DFT results

Calculations on monoclinic V2Al3 (space group C2/m) with r2SCAN+SOC yield a volume of 14 Å³/atom.

With PET-OMAD-S+D3(BJ) (machine-learned potential), we obtain for Zr2N2Se (space group P63/mmc) (+0.5% biaxial strain in the (0001) plane) an elastic strain energy of 0.811 meV per atom and a mean biaxial stress (tension positive) of 1.750 GPa.

Calculations on tetragonal AgAl3As2Se2 (space group P-4m2) with PBEsol yield a formation enthalpy of -0.5 eV per atom.

Calculations on orthorhombic ordered Mg0.5Hg0.25Zn0.25Te (space group Pmm2) (+1.6% biaxial strain in the (100) plane) with PBEsol yield a calculated Eg (direct) of 0.796 eV.

Calculations on trigonal AlAsSnSe (space group P3m1) with rVV10 yield a formation enthalpy of -0.3 eV per atom.

Calculations on tetragonal BaCu2O2 (space group I41/amd) (at 6 GPa) with r²SCAN (remark: doubtful: the differences between the cells may be largely numerical noise or rounding) yield a frequency of the lowest Γ-point optical mode (negative values denote imaginary frequencies) of 46.22 1/cm.

With PET-MAD-S 1.6 (machine-learned potential), we obtain for Rb2LuSbTe4 (space group P2/m) a volume of 37 Å³/atom.

With GFN1-xTB (tight binding), we obtain for In2Ga2As3Sb (space group P3m1) a volume of 27 Å³/atom.

Calculations on cubic CaCd3 (space group Pm-3m) with MACE-MPA-0 (machine-learned potential) yield a formation enthalpy of -0.2 eV per atom. When CaCd3 (phase not stated) is measured, the formation enthalpy is -30 kcal/mol (298 K).

Calculations on tetragonal ScTiP (space group P4/nmm) with PBEsol+DMFT yield a long-time d-shell moment in the paramagnet (maximum over sites) of 0.209 Bohr magnetons, a largest instantaneous d-shell magnetic moment of 1.650 Bohr magnetons and a quasiparticle mass enhancement of 1.128.

Calculations on monoclinic ordered Hf0.5Zr0.25Ti0.25S2 (space group Pm) with vdW-DF3-opt2 (remark: doubtful: it includes the strain energy of another functional's geometry) yield an alloy formation enthalpy from the P2/m parent compounds HfZrS4 and HfTiS4 of 6.733 meV per atom.

With HSE06, we obtain for monoclinic Al2B4As3P3 (space group Cm) a formation enthalpy of -0.2 eV per atom.

Calculations on trigonal Sn3S2Se2Te2 (space group P3m1) with r2SCAN+rVV10 yield a density of states N(E) averaged over approximately EF ± 0.2 eV of 0.211 states/eV per atom.

Calculations on rhombohedral ZnZrO3 (space group R-3) with PBEsol (remark: doubtful) yield a reciprocal of the direction-averaged inverse hole effective mass of 1.691 m_e.

Calculations on rhombohedral ordered Sc0.5Ga0.5N (space group R-3m) (-1% uniaxial strain along [0001]) with PET-OMat-S+D3(BJ) (machine-learned potential) yield a volume of 10 Å³/atom.

Calculations on orthorhombic Zn2CdO3 (space group Immm) with HSE06 (remark: doubtful) yield a calculated Eg (direct) of 0.721 eV.